Computed values

Within LAK on r²SCAN geometries, a Zn atom (neighbours O at 1.90, 2.00, 2.02 and 2.11 Å; H at 1.78 Å; nearest metal Ga at 2.83 Å; 1.78 Å from the defect) at interstitial H (charge 0; as H on metal; nearest metals Zn at 1.8 Å, Zn at 1.8 Å, Zn at 2.5 Å, Zn at 2.6 Å and Ga at 2.8 Å) in low-density a-InGaZnO4 (ρ = 5.53 g/cm³) (remark: a learned potential made the glass; the structure isn't a minimum in HSE06; the isotropic part lacks core polarization; this form is never the stable one in HSE06) is found to have a ⁶⁷Zn isotropic hyperfine parameter A_iso of -53.6 MHz, a principal value of A(⁶⁷Zn) with the smallest magnitude of -35.0 MHz, a ⁶⁷Zn hyperfine principal value (intermediate in magnitude) of -55.7 MHz and a largest-magnitude principal value of the ⁶⁷Zn hyperfine tensor of -70.1 MHz.
Within HSE06 on r²SCAN geometries, a Zn atom (neighbours O at 1.94, 1.95 and 2.01 Å; nearest metal Zn at 2.97 Å; 1.95 Å from the defect) at an O vacancy (charge +1; the missing O was bonded to 1 Ga and 2 Zn; nearest metals Ga at 1.8 Å, Zn at 2.0 Å, Zn at 2.7 Å, Zn at 2.8 Å and Zn at 2.8 Å) in amorphous GaZnO_x (Ga/Zn = 1/5) (remark: not checked against measurements; a learned potential made the glass; the isotropic part lacks core polarization; this form is never the stable one in HSE06) is found to have a ⁶⁷Zn isotropic hyperfine parameter A_iso of 65.6 MHz, a principal value of A(⁶⁷Zn) with the smallest magnitude of 58.5 MHz, a ⁶⁷Zn hyperfine principal value (intermediate in magnitude) of 61.1 MHz and a largest-magnitude principal value of the ⁶⁷Zn hyperfine tensor of 77.2 MHz.
Within DFT (r2SCAN), a Zn atom (neighbours O at 1.87, 1.93 and 1.94 Å; nearest metal Ga at 2.79 Å; 1.6 Å from the defect) at an O vacancy (charge +1; the missing O was bonded to 1 Ga and 2 Zn; nearest metals Zn at 1.6 Å, Ga at 1.8 Å, Zn at 2.4 Å, Ga at 3.2 Å and Zn at 3.4 Å) in amorphous GaZnO_x (Ga/Zn = 1/2) (remark: not checked against measurements; a learned potential made the glass; the isotropic part lacks core polarization; this form is never the stable one in HSE06) is found to have a ⁶⁷Zn isotropic hyperfine parameter A_iso of 94.0 MHz, a principal value of A(⁶⁷Zn) with the smallest magnitude of 82.0 MHz, a ⁶⁷Zn hyperfine principal value (intermediate in magnitude) of 86.0 MHz and a largest-magnitude principal value of the ⁶⁷Zn hyperfine tensor of 114 MHz.
A Zn atom (neighbours O at 1.95, 1.96 and 2.20 Å; nearest metal Zn at 2.72 Å; 1.81 Å from the defect) with the most spin in its sphere at an O vacancy (charge +1; the missing O was bonded to 1 Ga and 3 Zn; nearest metals Zn at 1.8 Å, Zn at 2.1 Å, Zn at 2.3 Å, Ga at 2.7 Å and Zn at 2.9 Å) in In-Ga-Zn oxide (amorphous, 1:3:6 metal atomic ratio) was studied in LAK on r²SCAN geometries (remark: not checked against measurements; a learned potential made the glass; the isotropic part lacks core polarization; this form is never the stable one in HSE06), where its ⁶⁷Zn isotropic hyperfine parameter A_iso equals 349 MHz, its principal value of A(⁶⁷Zn) with the smallest magnitude equals 336 MHz, its ⁶⁷Zn hyperfine principal value (intermediate in magnitude) equals 340 MHz and its largest-magnitude principal value of the ⁶⁷Zn hyperfine tensor equals 372 MHz.